| Formula | Space group | System | Method | Remark | Result |
|---|---|---|---|---|---|
| ordered Hf0.5Zr0.5O2 | Cmmm, No. 65 | Ti_{Zr} defect, growth conditions giving the lowest defect formation energy | r2SCAN with HSE06 band edges | - | defect formation energy E^f for a mid-gap Fermi level 0.32 eV |
| SrNi2B2 | Cmcm | (001) surface, ending in half a plane of Sr over B | r²SCAN | - | work function φ 2.63 eV |
| HfTiPd2Cu2In2 | P-4m2, No. 115 | (001) surface, top layer a half-occupied layer of PdCu, then TiIn | r²SCAN | - | work function φ 4.40 eV |
| Ga1.25Y0.75Se3 | Cc | random alloy | r²SCAN | The cell didn't keep the structure that is given, since its atoms moved up to 2.6 Å from their sites, so its values are those of a distorted form | cell volume per atom 27.3 Å³ per atom |
| Ca3CoRhO6 | R-3c | (10-11) surface, ending in Ca over O and, on the other side, ending in O over CaCo | r²SCAN | - | mean surface energy γ 1.19 J/m2; isotropic part of the mean tensile surface stress -0.2 N/m |
| FePS | P2_1/c, No. 14 | V_{Fe} defect | r2SCAN with HSE06 band edges | further charges may be stable | (3+/2+) level relative to the valence band maximum 0.38 eV; (3+/2+) level's depth below the conduction band minimum 0.82 eV; (2+/+) level relative to the valence band maximum 0.63 eV; (2+/+) level's depth below the conduction band minimum 0.57 eV; (+/0) level relative to the valence band maximum 0.97 eV; (+/0) level's depth below the conduction band minimum 0.23 eV |
| chalcopyrite ZnGeAs2 | I-42d, No. 122 | Sb_{Ge} defect | HSE06 | further charges may be stable | (+/0) level relative to the valence band maximum 1.03 eV; (+/0) level's depth below the conduction band minimum 0.00 eV |
| Cr0.5Fe0.5B4 | Pnnm, No. 58 | random-alloy phase | r²SCAN | - | average sphere-integrated spin moment magnitude per Cr atom 0.39 μB; average sphere-integrated spin moment magnitude per Fe atom 0.10 μB |
| ErPt2Si2 | I4/mmm, No. 139 | (101) surface, top layer a half-occupied layer of Er, then Pt | r²SCAN | - | γ_surf 1.39 J/m2 |
| Mo2AlC | R3m | (01-12) surface, ending in Al over Mo | r²SCAN | - | work function φ 4.17 eV |
| Ta5Ge3 | I4/mcm, No. 140 | (110) surface, top layer 2 Ta, then Ge | r²SCAN | - | work function φ 4.04 eV |
| Sn2WO5 | P21/c | neutral O vacancy, site 4e at 0.31 0.11 0.65, O-rich | r2SCAN+rVV10 | - | formation energy 4.74 eV |